With r²SCAN+rVV10, we obtain for B20 PdGa(100) deposited on orthorhombic TiSi(210) a separation work of 2.44 J m⁻², a shortest nearest-neighbor distance across the interface of 2.48 angstrom and a contact potential difference of 0.118 eV. With r²SCAN+rVV10, we obtain for tetragonal Ta2Si(101) deposited on anti-ThCr2Si2-type La2BiO2(103) a separation work of 1.89 J m⁻², a shortest nearest-neighbor distance across the interface of 1.98 angstrom and a contact potential difference of 0.630 eV. With r²SCAN+rVV10, we obtain for trigonal Sb2Te(0001) deposited on rhombohedral KLaO2(10-14), fit 2 (remark: this method failed a lab check: work of separation) a separation work of 0.336 J m⁻². With r²SCAN+rVV10, we obtain for Im-3m Li(110) on Fm-3m Co2FeSi(110), fit 4 a separation work of 2.17 J m⁻², a shortest nearest-neighbor distance across the interface of 2.46 angstrom and a contact potential difference of -1.53 eV. Calculations on bcc Li(110) deposited on C40 NbGe2(0001), fit 3 with r²SCAN+rVV10 yield a separation work of 1.98 J m⁻², a shortest nearest-neighbor distance across the interface of 2.53 angstrom and a contact potential difference of -1.03 eV. Calculations on Fm-3m SrO(100) on Fm-3m PrN(100) with r²SCAN+rVV10 yield a separation work of 1.68 J m⁻², a shortest nearest-neighbor distance across the interface of 2.59 angstrom and an interface dipole potential step ΔV of -1.20 eV. Calculations on I4/mmm VNi3(101) on P-4m2 AlInAs2(100) [zincblende (110)], fit 2 with r²SCAN+rVV10 (remark: this method failed a lab check: work of separation) yield a separation work of 3.31 J m⁻². Calculations on tetragonal CrO2(101) deposited on tetragonal MnGa(101) with r²SCAN+rVV10 yield a separation work of 2.34 J m⁻², a shortest nearest-neighbor distance across the interface of 1.82 angstrom and a contact potential difference of 1.14 eV. With r²SCAN+rVV10, we obtain for cubic TiN(100) deposited on β-Mo2N(001), fit 2 a separation work of 1.85 J m⁻², a shortest nearest-neighbor distance across the interface of 2.17 angstrom and a contact potential difference of -0.900 eV. With r²SCAN+rVV10, we obtain for CsCl-type ThTe(100) deposited on orthorhombic SrBi2Ta2O9(100) (remark: this method failed a lab check: work of separation) a separation work of 5.13 J m⁻². Calculations on cubic Laves phase NdPt2(111) deposited on cubic LaPt2(111), fit 2 with r²SCAN+rVV10 yield a separation work of 3.73 J m⁻², a shortest nearest-neighbor distance across the interface of 2.74 angstrom and a contact potential difference of 1.62 eV. Calculations on Pnma MoO3(100) on R-3m KDyS2(10-14) with r²SCAN+rVV10 yield a separation work of 0.464 J m⁻², a shortest nearest-neighbor distance across the interface of 2.45 angstrom and an interface dipole potential step ΔV of 1.75 eV. Calculations on P-4m2 InGaAs2(100) [zincblende (110)] on P2/c ScNbO4(110) with r²SCAN+rVV10 yield a separation work of 0.535 J m⁻², a shortest nearest-neighbor distance across the interface of 1.91 angstrom and an interface dipole potential step ΔV of 0.899 eV. With r²SCAN+rVV10, we obtain for cubic HfRu(100) deposited on tetragonal Ga2Te5(101), fit 2 (remark: this method failed a lab check: work of separation) a separation work of 2.94 J m⁻². Calculations on cubic KMgF3(100) deposited on monoclinic Y2Si2O7(110) with r²SCAN+rVV10 yield a separation work of 1.14 J m⁻², a shortest nearest-neighbor distance across the interface of 1.98 angstrom and an interface dipole potential step ΔV of -0.521 eV. Calculations on orthorhombic Y3Ge5(011) deposited on tetragonal CdSnP2(100) with r²SCAN+rVV10 (remark: this method failed a lab check: work of separation) yield a separation work of 1.27 J m⁻².